DFT results

Formula; Symmetry; Case; Method; Result
BaSrSn; F-43m, No. 216; -; PBEsol; "lowest ω_opt(Γ) (< 0 if imaginary) 93.46 cm⁻¹; Tr(κL)/3 at 300 K 1.901 W/m-K; isotopically pure lattice thermal conductivity κ_pure at 300 K, averaged over x, y and z 1.915 W/m-K"
Ca2ZnF6; P-3m1, No. 164; -; PBEsol; "lowest ω_opt(Γ) (< 0 if imaginary) -177.3 cm⁻¹; average ε∞ 2.612; directionally averaged long-wavelength refractive index 1.616; birefringence (ne − no) 0.009"
Sc2SbTe; P4/mmm, No. 123; -; PBEsol; "lowest ω_opt(Γ) (< 0 if imaginary) 47.72 cm⁻¹; ρab (phonon-limited, 300 K) 26.63 μΩ·cm; e-ph resistivity at 300 K (I ∥ c) 22.79 μΩ·cm; electron-phonon coupling constant λ 0.308; electronic mean free path ℓ at 300 K 6.908 nm"
Ga3AlB3N7; R3m; -; r2SCAN; lowest ω_opt(Γ) (< 0 if imaginary) 84.37 cm⁻¹
NbRhSi; F-43m, No. 216; -; r2SCAN; "lowest ω_opt(Γ) (< 0 if imaginary) 248.9 cm⁻¹; Tr(κL)/3 at 300 K 43.49 W/m-K; isotopically pure lattice thermal conductivity κ_pure at 300 K, averaged over x, y and z 43.72 W/m-K"
magnesium monosulfide (MgS); Pmmn, No. 59; -; PBEsol; "lowest ω_opt(Γ) (< 0 if imaginary) 53.69 cm⁻¹; Tr(κL)/3 at 300 K 8.772 W/m-K; isotopically pure lattice thermal conductivity κ_pure at 300 K, averaged over x, y and z 8.954 W/m-K"
ZnSeF; C2, No. 5; +2.4% biaxial strain in the (001) plane; HSE06; lowest ω_opt(Γ) (< 0 if imaginary) 62.71 cm⁻¹
Tl2PbCl6; P-3m1, No. 164; -; PET-OMat-S (machine-learned potential); lowest ω_opt(Γ) (< 0 if imaginary) -34.43 cm⁻¹
ordered K0.5Rb1.5PdH2; Amm2, No. 38; -2.4% uniaxial strain along [010], other dimensions held; PBEsol; lowest ω_opt(Γ) (< 0 if imaginary) 35.48 cm⁻¹
W5Ag; Cmmm, No. 65; -1% biaxial strain in the (001) plane; r2SCAN; lowest ω_opt(Γ) (< 0 if imaginary) 69.00 cm⁻¹
BiMoN3; Cmcm, No. 63; -3% biaxial strain in the (001) plane; r2SCAN; lowest ω_opt(Γ) (< 0 if imaginary) 18.89 cm⁻¹
PtCoO2; R-3m; -1.2% biaxial strain in the (0001) plane; PET-MAD-S 1.6 (machine-learned potential); lowest ω_opt(Γ) (< 0 if imaginary) 153.3 cm⁻¹